Calculated properties

According to r2SCAN and r2SCAN+rVV10, BaAgAuGeS4 (C2) (remark: signs depend on the cell's orientation) has a Pockels coefficient (r43) of 5.38 pm/V, a Pockels coefficient (r61) of -5.01 pm/V, a Pockels coefficient (r32) of 3.62 pm/V, a Pockels coefficient (r22) of 1.95 pm/V, a Pockels coefficient (r12) of -1.69 pm/V and a Pockels coefficient (r41) of -1.15 pm/V.

According to r2SCAN, Ti3O3N2 (No. 8) (remark: signs depend on the cell's orientation) has a Pockels coefficient (r51) of 1.96 pm/V, a Pockels coefficient (r13) of 1.04 pm/V, a Pockels coefficient (r21) of 0.91 pm/V and a Pockels coefficient (r11) of -0.09 pm/V.

At the r2SCAN and r2SCAN+rVV10 level, ordered Mg0.75Zn0.25Te (No. 215) (remark: signs depend on the cell's orientation) shows a Pockels coefficient (r41) of -1.87 pm/V.

At the r2SCAN level, YScCF2 (No. 156) (remark: signs depend on the cell's orientation) shows a Pockels coefficient (r22) of -3.40 pm/V, a Pockels coefficient (r33) of -2.17 pm/V, a Pockels coefficient (r51) of 1.67 pm/V and a Pockels coefficient (r13) of 0.82 pm/V.

According to r2SCAN, IrSi3As2 (No. 1) (remark: signs depend on the cell's orientation) has a Pockels coefficient (r33) of 3.24 pm/V, a Pockels coefficient (r31) of 1.54 pm/V, a Pockels coefficient (r53) of 1.41 pm/V, a Pockels coefficient (r21) of 0.48 pm/V, a Pockels coefficient (r11) of 0.38 pm/V and a Pockels coefficient (r23) of 0.36 pm/V.

At the r2SCAN level, ZnAl2Se3S (No. 1) (remark: signs depend on the cell's orientation) shows a Pockels coefficient (r11) of 0.05 pm/V, a Pockels coefficient (r21) of 0.03 pm/V, a Pockels coefficient (r31) of -0.02 pm/V, a Pockels coefficient (r12) of -0.01 pm/V, a Pockels coefficient (r61) of 0.01 pm/V and a Pockels coefficient (r62) of 0.01 pm/V.

According to r2SCAN, CsClO3 (No. 160) (remark: signs depend on the cell's orientation) has a Pockels coefficient (r51) of 1.65 pm/V, a Pockels coefficient (r13) of 1.50 pm/V, a Pockels coefficient (r22) of -1.39 pm/V and a Pockels coefficient (r33) of -0.65 pm/V.

At the r2SCAN level, RhSi2O(PO4)3 (No. 150) (remark: signs depend on the cell's orientation) shows a Pockels coefficient (r11) of 0.11 pm/V and a Pockels coefficient (r41) of -0.02 pm/V.

At the r2SCAN level, MgBeSe2 (No. 8) (remark: signs depend on the cell's orientation) shows a Pockels coefficient (r53) of -0.09 pm/V, a Pockels coefficient (r21) of -0.06 pm/V, a Pockels coefficient (r51) of -0.06 pm/V and a Pockels coefficient (r31) of 0.06 pm/V.

At the r2SCAN and r2SCAN+rVV10 level, ordered AgAlTe1.5Se0.5 (No. 5) (remark: signs depend on the cell's orientation) shows a Pockels coefficient (r41) of -1.88 pm/V and a Pockels coefficient (r22) of -0.67 pm/V.

According to r2SCAN, TaNbO5 (No. 9) (remark: signs depend on the cell's orientation) has a Pockels coefficient (r11) of -17.4 pm/V, a Pockels coefficient (r33) of 9.38 pm/V, a Pockels coefficient (r42) of 8.33 pm/V, a Pockels coefficient (r62) of -8.14 pm/V, a Pockels coefficient (r23) of 4.69 pm/V and a Pockels coefficient (r51) of 3.61 pm/V.

At the r2SCAN and r2SCAN+rVV10 level, ZnIn2TeSe3 (No. 1) (remark: signs depend on the cell's orientation) shows a Pockels coefficient (r63) of 4.73 pm/V, a Pockels coefficient (r52) of 4.23 pm/V, a Pockels coefficient (r41) of 4.10 pm/V, a Pockels coefficient (r13) of 0.84 pm/V, a Pockels coefficient (r43) of 0.84 pm/V and a Pockels coefficient (r22) of 0.81 pm/V.

According to r2SCAN and r2SCAN+rVV10, α-PtO2 (No. 186) (remark: signs depend on the cell's orientation) has a Pockels coefficient (r33) of 0.90 pm/V, a Pockels coefficient (r51) of 0.62 pm/V and a Pockels coefficient (r13) of 0.22 pm/V.

At the r2SCAN level, ordered Ge0.1875Si0.8125 (No. 1) (remark: signs depend on the cell's orientation) shows a Pockels coefficient (r51) of 0.00 pm/V, a Pockels coefficient (r21) of 0.00 pm/V, a Pockels coefficient (r62) of 0.00 pm/V, a Pockels coefficient (r61) of 0.00 pm/V, a Pockels coefficient (r12) of 0.00 pm/V and a Pockels coefficient (r53) of 0.00 pm/V.

At the r2SCAN and r2SCAN+rVV10 level, Bi(HSeO3)(SeO3) (No. 36) (remark: signs depend on the cell's orientation) shows a Pockels coefficient (r33) of -4.75 pm/V, a Pockels coefficient (r42) of -0.87 pm/V, a Pockels coefficient (r23) of -0.60 pm/V, a Pockels coefficient (r13) of -0.31 pm/V and a Pockels coefficient (r51) of 0.03 pm/V.

At the r2SCAN and r2SCAN+rVV10 level, K2ZnBr4 (No. 4) (remark: signs depend on the cell's orientation) shows a Pockels coefficient (r32) of -2.73 pm/V, a Pockels coefficient (r52) of 1.00 pm/V, a Pockels coefficient (r22) of 0.49 pm/V, a Pockels coefficient (r43) of -0.47 pm/V, a Pockels coefficient (r12) of -0.22 pm/V and a Pockels coefficient (r63) of 0.15 pm/V.

According to r2SCAN and r2SCAN+rVV10, CsErSiS4 (No. 19) (remark: signs depend on the cell's orientation) has a Pockels coefficient (r52) of 0.70 pm/V, a Pockels coefficient (r63) of 0.30 pm/V and a Pockels coefficient (r41) of 0.23 pm/V.

At the r2SCAN level, ZnBeSe2 (No. 26) (remark: signs depend on the cell's orientation) shows a Pockels coefficient (r33) of -1.22 pm/V, a Pockels coefficient (r23) of 0.68 pm/V, a Pockels coefficient (r42) of 0.57 pm/V, a Pockels coefficient (r51) of 0.50 pm/V and a Pockels coefficient (r13) of 0.35 pm/V.

At the r2SCAN and r2SCAN+rVV10 level, WSe2 (P-6m2) (remark: signs depend on the cell's orientation) shows a Pockels coefficient (r22) of 0.46 pm/V.

At the r2SCAN level, α-Pb3V2O8 (No. 5) (remark: signs depend on the cell's orientation) shows a Pockels coefficient (r63) of 0.85 pm/V and a Pockels coefficient (r32) of -0.34 pm/V.

According to r2SCAN, Na2ZnSiO4 (No. 33) (remark: signs depend on the cell's orientation) has a Pockels coefficient (r42) of 1.23 pm/V, a Pockels coefficient (r23) of 0.68 pm/V, a Pockels coefficient (r51) of -0.66 pm/V, a Pockels coefficient (r13) of -0.53 pm/V and a Pockels coefficient (r33) of -0.03 pm/V.

At the r2SCAN level, MgTa2O6 (Pmn21) (remark: signs depend on the cell's orientation) shows a Pockels coefficient (r33) of -16.1 pm/V, a Pockels coefficient (r42) of -8.21 pm/V, a Pockels coefficient (r23) of -3.82 pm/V, a Pockels coefficient (r51) of 1.05 pm/V and a Pockels coefficient (r13) of 0.12 pm/V.

At the r2SCAN and r2SCAN+rVV10 level, ZnInGaTe3S (No. 1) (remark: signs depend on the cell's orientation) shows a Pockels coefficient (r52) of -4.93 pm/V, a Pockels coefficient (r41) of -4.93 pm/V, a Pockels coefficient (r63) of -4.56 pm/V, a Pockels coefficient (r22) of -1.04 pm/V, a Pockels coefficient (r53) of -0.90 pm/V and a Pockels coefficient (r21) of 0.85 pm/V.

At the r2SCAN and r2SCAN+rVV10 level, AsSeS (No. 4) (remark: signs depend on the cell's orientation) shows a Pockels coefficient (r63) of 0.20 pm/V and a Pockels coefficient (r32) of 0.02 pm/V.

According to r2SCAN and r2SCAN+rVV10, SrAu2GeSe4 (No. 23) (remark: signs depend on the cell's orientation) has a Pockels coefficient (r41) of 5.42 pm/V, a Pockels coefficient (r63) of 2.19 pm/V and a Pockels coefficient (r52) of 2.03 pm/V.

At the r2SCAN and r2SCAN+rVV10 level, ordered W0.75Mo0.25SeS (No. 187) (remark: signs depend on the cell's orientation) shows a Pockels coefficient (r22) of -0.31 pm/V.

According to r2SCAN, BiGaO2S (No. 99) (remark: signs depend on the cell's orientation) has a Pockels coefficient (r51) of 9.28 pm/V, a Pockels coefficient (r13) of 5.54 pm/V and a Pockels coefficient (r33) of 0.34 pm/V.

At the r2SCAN level, BaGa2GeS6 (No. 1) (remark: signs depend on the cell's orientation) shows a Pockels coefficient (r62) of -1.98 pm/V, a Pockels coefficient (r61) of 1.94 pm/V, a Pockels coefficient (r32) of -1.90 pm/V, a Pockels coefficient (r51) of -1.07 pm/V, a Pockels coefficient (r23) of 1.05 pm/V and a Pockels coefficient (r42) of 1.01 pm/V.

At the r2SCAN and r2SCAN+rVV10 level, Ba2BiInSe5 (No. 36) (remark: signs depend on the cell's orientation) shows a Pockels coefficient (r51) of -2.91 pm/V, a Pockels coefficient (r42) of -1.06 pm/V, a Pockels coefficient (r33) of -0.87 pm/V, a Pockels coefficient (r13) of 0.46 pm/V and a Pockels coefficient (r23) of -0.24 pm/V.

According to r2SCAN and r2SCAN+rVV10, BaGa2SiSe6 (No. 1) (remark: signs depend on the cell's orientation) has a Pockels coefficient (r31) of 0.50 pm/V, a Pockels coefficient (r41) of 0.47 pm/V, a Pockels coefficient (r52) of 0.37 pm/V, a Pockels coefficient (r63) of 0.35 pm/V, a Pockels coefficient (r53) of 0.32 pm/V and a Pockels coefficient (r13) of 0.21 pm/V.

According to r2SCAN, Ba8In8O19 (Cm) (remark: signs depend on the cell's orientation) has a Pockels coefficient (r13) of -1.63 pm/V, a Pockels coefficient (r33) of -1.62 pm/V, a Pockels coefficient (r51) of -1.60 pm/V, a Pockels coefficient (r21) of 1.38 pm/V, a Pockels coefficient (r31) of -1.29 pm/V and a Pockels coefficient (r23) of 1.28 pm/V.

At the r2SCAN level, CdBeS2 (Pna21) (remark: signs depend on the cell's orientation) shows a Pockels coefficient (r33) of 1.77 pm/V, a Pockels coefficient (r23) of -1.16 pm/V, a Pockels coefficient (r42) of -0.94 pm/V, a Pockels coefficient (r51) of -0.66 pm/V and a Pockels coefficient (r13) of -0.45 pm/V.